Calculated properties

At the r2SCAN meta-GGA level, ordered Mg0.5Zn0.5S (#160) shows a static εr of 7.5.

According to r2SCAN meta-GGA, LaBiO2Te (#107) has a static εr of 89.4.

At the r2SCAN meta-GGA level, antiperovskite Mg3AsN (Pm-3m) shows a static εr of 30.5.

At the PBEsol+U level, Sc2V3O8 (P-1) shows a static εr of 21.5.

According to r2SCAN meta-GGA, KSb(PO4)2 (#148) has a static εr of 7.2.

According to r2SCAN+U and HSE06, InCrSbO6 (#102) has a static εr of 24.1.

According to r2SCAN and r2SCAN+rVV10, K2SrCdSb2 (#26) has a static εr of 14.5.

At the r2SCAN and r2SCAN+rVV10 level, CsLuS2 (R-3m) shows a static εr of 11.4.

According to r2SCAN+rVV10 and HSE06, C20H10CoN12 (P-1) has a static εr of 3.6.

When Ca3SnSi2O9 (P21/c) is measured, the static permittivity is 8.4 (cuspidine structure, ceramic, at microwave frequency). According to r2SCAN meta-GGA, Ca3SnSi2O9 (#14) has a static εr of 9.5.

Experimentally, Bi2Ti2O7 (Fd-3m) has a static permittivity of 104. According to r2SCAN meta-GGA, Bi2Ti2O7 (#12) has a static εr of 24.6.

According to r2SCAN meta-GGA, SrLaMgTaO6 (#7) has a static εr of 24.5.

At the r2SCAN meta-GGA level, Mg2ZnP2 (#156) shows a static εr of 23.7.

At the r2SCAN meta-GGA level, MgB4 (#62) shows a static εr of 22.0.

According to r2SCAN meta-GGA, luzonite Ga3AlAs4 (P-43m) has a static εr of 12.6.

According to r2SCAN+U and HSE06, K2Mn(SeO4)2·2H2O (#2) has a static εr of 6.3.

At the r2SCAN meta-GGA level, BaAlSiH (#156) shows a static εr of 17.6.

At the r2SCAN meta-GGA level, V2Fe3Ge2 (#160) shows a static εr of 74.3.

According to r2SCAN+U, Y2ZnNiO6 (#148) has a static εr of 27.3.

According to r2SCAN and r2SCAN+rVV10, BiCuSe2 (#62) has a static εr of 29.3.

According to r2SCAN meta-GGA, Ca2BN2Cl (#62) has a static εr of 8.3.

According to r2SCAN meta-GGA, Rb2PdC2 (#164) has a static εr of 10.7.

According to r2SCAN+U and HSE06, V3Si2O8 (#7) has a static εr of 19.9.

At the r2SCAN and PBEsol+U level, Y4MnOSe6 (#186) shows a static εr of 24.0.

At the r2SCAN meta-GGA level, KMgP (P4/nmm) shows a static εr of 10.2.

When MgSiO3 (Pbca) is measured, the static permittivity is 8.23 (enstatite). According to r2SCAN meta-GGA, MgSiO3 (#61) has a static εr of 6.9.

According to r2SCAN meta-GGA, NdZnPO (#166) has a static εr of 17.9.

At the r2SCAN meta-GGA level, Cs3B6H12S4Br (#186) shows a static εr of 5.5.

According to r2SCAN and r2SCAN+rVV10, Ba2CaGa2P4 (#12) has a static εr of 18.9.

At the r2SCAN+U and HSE06 level, FeRhTeO6 (#102) shows a static εr of 12.8.

According to r2SCAN and r2SCAN+rVV10, In4Te3 (#58) has a static εr of 31.1.

According to r2SCAN and r2SCAN+rVV10, cubic K3Sb has a static εr of 14.2.